DFT results

* Fe8Co in R-3: r²SCAN (remark: 30% if the elements aren't told apart) share of the equilibrium shape on its main form of face 18 %
* rhombohedral Zr₆CN₃ in R3: r²SCAN (remark: 59% if the elements aren't told apart) share of the equilibrium shape on its main form of face 30 %
* tetragonal Dy₅GeSe₄ in I4/m: r²SCAN+rVV10 (remark: 88% if the elements aren't told apart) share of the equilibrium shape on its main form of face 53 %
* Hf6ON in R-3: r²SCAN+rVV10 (remark: 56% if the elements aren't told apart) share of the equilibrium shape on its main form of face 30 %
* CdIn2SnAs4 in I-42m: r²SCAN+rVV10 (remark: 70% if the elements aren't told apart) share of the equilibrium shape on its main form of face 48 %
* monoclinic Ga₂InSb₃ in Cc: r²SCAN+rVV10 share of the equilibrium shape on its main form of face 27 %
* orthorhombic Ti₅ON₄ in Immm: r²SCAN (remark: 88% if the elements aren't told apart) share of the equilibrium shape on its main form of face 62 %
* La5PS4 in I4/mmm: r²SCAN+rVV10 (remark: 100% if the elements aren't told apart) share of the equilibrium shape on its main form of face 65 %
* ε1-Cu₃Ge in Pmmn: r²SCAN+rVV10 (remark: 34% if the elements aren't told apart) share of the equilibrium shape on its main form of face 24 %
* trigonal AlCo₃Fe₂ in P3̄m1: r²SCAN (remark: 58% if the elements aren't told apart) share of the equilibrium shape on its main form of face 32 %
* monoclinic Hf₅MgN₆ in C2/m: r²SCAN (remark: 96% if the elements aren't told apart) share of the equilibrium shape on its main form of face 66 %
* rhombohedral IrTa₈ in R3̄: r²SCAN (remark: 67% if the elements aren't told apart) share of the equilibrium shape on its main form of face 34.6 %
* tetragonal Zr₅BN₄ in I4/m: r²SCAN (remark: 94% if the elements aren't told apart) share of the equilibrium shape on its main form of face 61 %
* tetragonal Zr₄MgN₅ in I4/m: r²SCAN+rVV10 (remark: 99% if the elements aren't told apart) share of the equilibrium shape on its main form of face 67 %
* orthorhombic GaCo₆Mn₅ in Cmmm: r²SCAN (remark: 26% if the elements aren't told apart) share of the equilibrium shape on its main form of face 18 %
* Ti5TaN6 in C2/m: r²SCAN+rVV10 (remark: 100% if the elements aren't told apart) share of the equilibrium shape on its main form of face 67 %
* Ta4CN in C2/m: r²SCAN (remark: 84% if the elements aren't told apart) share of the equilibrium shape on its main form of face 56 %
* VCo4Be3 in P4/mmm: r²SCAN (remark: 59% if the elements aren't told apart) share of the equilibrium shape on its main form of face 38 %
* monoclinic TaHf₅N₆ in C2/m: r²SCAN (remark: 100% if the elements aren't told apart) share of the equilibrium shape on its main form of face 67 %
* orthorhombic IrRu₇O₁₆ in Immm: r²SCAN (remark: 52% if the elements aren't told apart) share of the equilibrium shape on its main form of face 45.2 %
* monoclinic ordered CuGaTe₀.₅S₁.₅ in C2: r²SCAN+rVV10 share of the equilibrium shape on its main form of face 26 %
* MnRu6Si5 in P-3m1: r²SCAN (remark: 96% if the elements aren't told apart) share of the equilibrium shape on its main form of face 49 %
* orthorhombic Ni₂Re in Immm: r²SCAN (remark: 54% if the elements aren't told apart) share of the equilibrium shape on its main form of face 42 %
* orthorhombic Mo₅V in Cmmm: r²SCAN (remark: 47% if the elements aren't told apart) share of the equilibrium shape on its main form of face 28 %
* Ti5VC6 in C2/m: LDA (remark: 100% if the elements aren't told apart) share of the equilibrium shape on its main form of face 67 %
* monoclinic SnHgCu₂Se₃S in Cm: r²SCAN+rVV10 (remark: 36% if the elements aren't told apart) share of the equilibrium shape on its main form of face 21 %
* tetragonal Y₄AsS₃ in I4/mmm: r²SCAN (remark: 100% if the elements aren't told apart) share of the equilibrium shape on its main form of face 66 %
* tetragonal GaCo₄Ti₃ in P4/mmm: r²SCAN (remark: 74% if the elements aren't told apart) share of the equilibrium shape on its main form of face 46.5 %
* orthorhombic NpTl₂F₆ in Cmcm: r²SCAN share of the equilibrium shape on its main form of face 45 %, mean surface energy of the equilibrium shape 0.231 J/m², formation energy of a 5 nm particle -3.077 eV per atom, sphericity of the equilibrium shape 0.92
* MnFeCo2 in P4/mmm, face: (0 0 1): r²SCAN (remark: 33% if the elements aren't told apart) share of the equilibrium shape on its main form of face 22 %
* monoclinic V₅NbC₃ in C2/m: r²SCAN (remark: 35% if the elements aren't told apart) share of the equilibrium shape on its main form of face 19 %
* double perovskite IrCoLa₂O₆: r²SCAN (remark: 34% if the elements aren't told apart) share of the equilibrium shape on its main form of face 20 %